Computed values

DFT (r2SCAN) gives Zr substituting for Hf in ScHfP2 (I41/amd) (1 in 8) a substitution energy of -0.26 eV. DFT (PBEsol) gives HfIr2Sc (No. 123) an elastic constant C13 of 155.1 GPa, an elastic constant C33 of 275.2 GPa, an elastic constant C44 of 82.97 GPa, a Poisson's ratio (Hill average) of 0.327, a longitudinal speed of sound in a polycrystal of 4.361 km/s and a transverse speed of sound in a polycrystal of 2.212 km/s. hybrid DFT (HSE06) gives InSeO3F (P-1) a calculated smallest direct gap of 5.285 eV. DFT (r2SCAN) predicts that a neutral tin vacancy defect (v_{Sn}) (8-fold site) in AgAu3Cu2Sn2 (No. 6) (32-atom simulation cell) has a density of states within about 0.4 eV of the Fermi level of 0.323 states/eV per atom. hybrid DFT (HSE06) predicts that Ge3Si(010) surface (No. 11) (11.8 Å thick hydrogen-passivated film) has a distance between the film's outermost nuclei other than H of 9.941 Å and a shortest distance between two atoms other than H of 2.349 Å. DFT (LDA) predicts that a tellurium substitutional on bromine (Te_{Br}) in Br2Se2Zr (No. 12) (on 1 of 12 sublattice sites) (remark: doubtful) has a calculated widest gap near the Fermi level of 0.601 eV. DFT (r2SCAN) gives Cu2NiPd(10-10) surface (No. 166) (t_film = 5.2 Å) (remark: doubtful) a surface energy of 1.82 J/m². optPBE-vdW predicts that In2Rh2Sn(100) surface (No. 127) (t_film = 10.6 Å) has a calculated band gap of 0.00 eV. DFT (LDA) predicts that Ca2N3Nb(001) surface (No. 15) (t_film = 10.5 Å) has a surface energy of 1.78 J/m². r2SCAN+D3(BJ) predicts that a tellurium substitutional on sulfur (Te_{S}) (site 1 of 5) in PtS5Se3Sn3 (No. 6) (on 1 of 10 sublattice sites) has a substitution energy of 0.91 eV. sX-LDA gives AsBiSr3 (No. 59) a calculated band gap of 0.84 eV. optB86b-vdW predicts that a bromine substitutional on selenium (Br_{Se}) (next to 2 Ag, 3 Ca and 1 Y) in AgCa2Se4Y (No. 10) (on 1 of 16 sublattice sites) (remark: doubtful) has a net spin moment of the cell of 0.298 μB and a largest spin moment on one atom of 0.039 μB. DFT (PBEsol) predicts that a bromine substitutional on oxygen (Br_{O}) in alpha-cristobalite germanium(IV) oxide (No. 92) (on 1 of 16 sublattice sites) has a lattice constant c of 7.654 Å, a mean distance from the doped site to its 2 nearest neighbours of 2.597 Å and a change in volume per atom of 15.04 %. DFT (PBEsol) gives Br2Cl4CsKMn (No. 119) a volume of 28.2 Å³ per atom. DFT (PBEsol) gives a manganese substitutional on cobalt (Mn_{Co}) in Al5CoFe4 (No. 123) (on 1 of 4 sublattice sites) a lattice constant a of 2.852 Å, a lattice constant c of 14.18 Å, a mean distance from the doped site to its 8 nearest neighbours of 2.516 Å and a change in volume per atom of 0.610 %. DFT (r2SCAN) gives the (10-10) surface of ZrTi5 (P-62m) (4.4 Å film) a mean distance to the nearest neighbour of 2.796 Å, a distance between the film's outermost nuclei of 2.807 Å and a shortest distance between two atoms of 2.784 Å. SevenNet-l3i5 (machine-learned potential) gives Be4CdTe8Zn3 (No. 156) a shear modulus (Hill average) of 18.80 GPa, a Young's modulus (Hill average) of 49.10 GPa, an elastic constant C11 of 66.39 GPa, an elastic constant C12 of 32.66 GPa, an elastic constant C13 of 22.34 GPa and an elastic constant C33 of 92.56 GPa. BEEF-vdW gives a neutral palladium-on-cobalt antisite defect (Pd_{Co}) in Co2Ni5Pd (No. 55) (32-atom simulation cell) a density of states within about 0.4 eV of the Fermi level of 1.310 states/eV per atom, a spin polarisation near the Fermi level of -74.41 %, a net spin moment of the cell of 26.7 μB and a largest spin moment on one atom of 1.776 μB. DFT (r2SCAN) gives a neutral Y vacancy (next to 4 Ni and 4 Ru) in Y4RuNi3 (P4/mmm) (32-atom cell, from the pure elements) a defect formation energy of 3.97 eV. DFT (r2SCAN) gives Co7Hf3Ni2 (No. 12) a lattice constant a of 8.169 Å, a lattice constant b of 4.717 Å and a lattice constant c of 8.575 Å. DFT (r2SCAN) gives a (100) film of Fe2Pd3Ni (about 12 Å thick ({112} on the underlying tetragonal axes), with Ru for the outermost Fe) a work function of 4.33 eV. HISS predicts that Au2PdZn2(10-11) surface (No. 166) (t_film = 10.8 Å) has a density of states within about 0.2 eV of the Fermi level of 0.148 states/eV per atom. DFT (r2SCAN) gives Ti4NiAl7 (Immm) a lattice constant a of 3.873 Å, a lattice constant b of 7.816 Å and a lattice constant c of 12.04 Å. DFT (r2SCAN) predicts that Sb substituting for S (site 1 of 2) in a sheet of ZrTiSnS6 (1 in 24) (remark: doubtful) has a work function of 5.69 eV.